DFT results

Within rev-vdW-DF2, Cl substituting for one Ni atom 3.4 Å beneath the (100) surface of ferromagnetic Ni is found to have a Cl z-coordinate relative to the top atoms of the clean slab (positive towards vacuum) of -3.74 Å, an off-site relaxation distance of chlorine of 0.29 Å, a shortest Cl–Ni distance of 2.32 Å, a Bader charge on Cl of -0.49 e, a change in the slab's magnetic moment of -1.1 μB and a greatest distance moved by a host atom of 0.12 Å.
Within r2SCAN+rVV10, the ligand transfer F* + Hacac → acac* + HF, which hands acac to the added Zr atom (originally bonded to 6 F) on β-phase ZrF<sub>4</sub>(100) with a single added ZrF<sub>4</sub> unit (1.54 nm² cell) (remark: a surface atom is also pulled from its site) is found to have a d(O–Zr) of the new bond in the product of 2.07 Å.